Computed values

Within r²SCAN, Lu3 Y1 (space group P6_3/mmc) is found to have a ρ of 8.38 g cm⁻³, an energy relative to competing phases of 8 meV atom⁻¹, a cohesive energy of 4.27 eV atom⁻¹ and a DOS(EF) of 0.83 per eV per atom.
ZrGe2O6 (space group P-31m) was studied in r²SCAN, where its ρ equals 5.87 g cm⁻³, its energy relative to competing phases equals 35 meV atom⁻¹ and its cohesive energy equals 5.83 eV atom⁻¹.
Within r²SCAN, Ti2SnO6 (space group P-31m) is found to have a ρ of 5.32 g cm⁻³, an energy relative to competing phases of 45 meV atom⁻¹ and a cohesive energy of 6.07 eV atom⁻¹.
Within r²SCAN, Hf4 N6 Tb1 (space group Cmcm) is found to have a ρ of 11.62 g cm⁻³, an energy relative to competing phases of -60 meV atom⁻¹ and a DOS(EF) of 0.09 per eV per atom.
Within r2SCAN+rVV10, In1 La2 Ni2 (space group P4/mbm) is found to have a ρ of 7.65 g cm⁻³, an energy relative to competing phases of 11 meV atom⁻¹, a cohesive energy of 4.62 eV atom⁻¹ and a DOS(EF) of 0.68 per eV per atom.
YCu4Al2 (space group I4/mmm) was studied in r²SCAN, where its ρ equals 6.40 g cm⁻³, its energy relative to competing phases equals 19 meV atom⁻¹, its cohesive energy equals 4.21 eV atom⁻¹ and its DOS(EF) equals 0.37 per eV per atom.
Zn7Ni8SnO16 (space group R-3m) was studied in r2SCAN+U, where its ρ equals 6.87 g cm⁻³ and its energy relative to competing phases equals 166 meV atom⁻¹.
Within r2SCAN+rVV10, Ge4 Ir1 Pt3 Se4 (space group P1) is found to have a ρ of 10.49 g cm⁻³, an energy relative to competing phases of 51 meV atom⁻¹, a cohesive energy of 4.96 eV atom⁻¹ and a DOS(EF) of 0.47 per eV per atom.